HSE06 predicts that Cu_{Pt} (q = 0) in Pt2CuGa [I4/mmm, no. 139] (32-atom cell) has a density of states within about 0.4 eV of the Fermi energy of 0.200 states/eV per atom. optPBE-vdW gives the (11-20) surface of RhNi2Te6 [P-31m] (13.4 Å film) (remark: doubtful: it includes the strain energy of another functional's geometry) a surface formation energy of 0.65 J m-2. HSE06 predicts that Zn substituting for Sn (next to 6 In and 6 Sn) in In7Sn5 [Pmm2] (1 in 15) has a density of states within about 0.4 eV of the Fermi energy of 0.410 states/eV per atom. HSE06 gives a neutral P vacancy in CsNa2P [Pmmn] (32-atom cell, from the pure elements) (remark: doubtful: it includes the strain energy of another functional's geometry) a formation energy of 2.70 eV. HSE12s predicts that Cr4SnS8 (001) [F-43m, no. 216] (10.0 Å film) (remark: doubtful: it includes the strain energy of another functional's geometry) has a surface formation energy of 0.29 J m-2. MACE-MPA-0+D3(BJ) (machine-learned potential) gives Cu4Sb4SeS3Te4 [Pm] a formation energy from the elements of -0.11 eV atom⁻¹. MACE-MPA-0 (machine-learned potential) gives HfCo6Zn5 [Cmmm, no. 65] a modulus of rigidity (Hill average) of 46.54 GPa, a Young's modulus E in the Hill approximation of 127.6 GPa, a VRH Poisson's ratio of 0.370, a longitudinal wave velocity of the polycrystalline aggregate of 4.890 km s⁻¹, a shear sound speed (polycrystalline) of 2.218 km s⁻¹ and a Debye temperature from elastic constants of 320.2 K. r²SCAN gives CoCu5Al4 (010) [C2/m, no. 12] (5.9 Å film) a density of states within about 0.2 eV of the Fermi energy of 0.462 states/eV per atom and a highest spin magnetic moment among all atomic sites of 1.833 μ_B. vdW-DF-cx predicts that Ir substituting for Fe in LiLa2FeO6 [R-3] (1 in 4) (remark: not the ground state) has a computed widest band gap in the vicinity of the Fermi level of 0.351 eV and a computed highest occupied to lowest unoccupied eigenvalue gap of 0.000 eV. PBEsol predicts that In5GaSb6 [C2, no. 5] has a modulus of rigidity (Hill average) of 21.73 GPa, a Young's modulus E in the Hill approximation of 55.98 GPa, a VRH Poisson's ratio of 0.288, an empirical Vickers hardness estimate of 3.281 GPa, a longitudinal wave velocity of the polycrystalline aggregate of 3.589 km s⁻¹ and a shear sound speed (polycrystalline) of 1.958 km s⁻¹. MS-B86bl predicts that the (100) surface of Ruddlesden-Popper Sr2TiO4 [I4/mmm] (3.9 Å film) (remark: doubtful: it includes the strain energy of another functional's geometry) has a surface formation energy of 0.73 J m-2. N12 gives Pd_{Sb} (q = 0) (site 2 of 2) in Pd12GaSb3 [P4/mmm, no. 123] (32-atom cell, from the pure elements) (remark: doubtful: it includes the strain energy of another functional's geometry) a formation energy of 1.54 eV. HSE06 gives VMo2 (010) [Cmcm, no. 63] (13.0 Å film) a computed energy gap of 0.00 eV. HSE06 gives C_{i} (q = 0) in LaAuAs [P3m1, no. 156] (27-atom cell) a density of states within about 0.4 eV of the Fermi energy of 0.317 states/eV per atom. OFR2 gives Pb_{Ta} (site 2 of 2) in 6R-TaS2 (1 in 8) (remark: doubtful: it includes the strain energy of another functional's geometry) a substitution energy E_sub of 4.80 eV. HSE06+D3 gives Sb4P2TeS3 [Cm] a computed energy gap of 0.54 eV. PET-OMat-S (machine-learned potential) gives Co_{Ni} in delta-Al3Ni2 (1 in 18) a substitution energy E_sub of 0.37 eV. MACE-MPA-0 (machine-learned potential) gives Fe3Co2 [P4/mmm, no. 123] a volume of 11.7 Å^3/atom. r²SCAN gives SnGePb5Si [P222] a volume of 35.5 Å^3/atom. HSE06+D3 gives InSb3SeSTe4 [Pm, no. 6] a computed energy gap of 0.65 eV. r2SCAN+rVV10 predicts that monoclinic GeO2 (001) (4.4 Å film) has an EA of 5.06 eV. SCAN0 gives Ba2CaAlGaP4 [Cm, no. 8] a computed energy gap of 1.85 eV. PBEsol gives WMo5Al2 [P-4m2, no. 115] a density of states within about 0.4 eV of the Fermi energy of 0.429 states/eV per atom. r²SCAN gives Va_{Pd} (q = 0) (site 4 of 5) in WPd12In3 [P4/mmm, no. 123] (32-atom cell, from the pure elements) a formation energy of 1.82 eV. HSE06 gives the (100) surface of Ta7Mo [I4/mmm] (6.9 Å film) (remark: doubtful) a density of states within about 0.2 eV of the Fermi energy of 0.858 states/eV per atom. r²SCAN gives IrRhNi2Al4 [R-3m, no. 166] a formation energy from the elements of -0.85 eV atom⁻¹. LDA predicts that ScAuGa (11-20) [P63/mmc, no. 194] (8.8 Å film) has a vacuum work function of 4.41 eV. r²SCAN predicts that Al_{Ag} (q = 0) in CaYAgAl [F-43m, no. 216] (32-atom cell) has an avg. 1NN radial relaxation around the defect (+ outward, − inward) of 0.015 Å and a largest displacement magnitude among host-lattice atoms of 0.027 Å. PET-OMat-S (machine-learned potential) predicts that Sc3Rh4Zn (10-10) [R-3m, no. 166] (5.1 Å film) has a surface formation energy of 1.70 J m-2. PBEsol gives a thin (10-10)-oriented layer of Ti6CuTe2 (about 12 Å thick (on the ordered crystal's own axes), with Hf for the outermost Ti) a density of states within about 0.2 eV of the Fermi energy of 1.055 states/eV per atom, a spin polarisation near the Fermi level of 2.35 % and a highest spin magnetic moment among all atomic sites of 0.396 μ_B. HSE06 gives the (010) surface of Fe2Pt2Pd5 [C2/m] (7.6 Å film) a computed energy gap of 0.00 eV. rVV10 gives NbAu [Cmme, no. 67] a computed energy gap of 0.00 eV.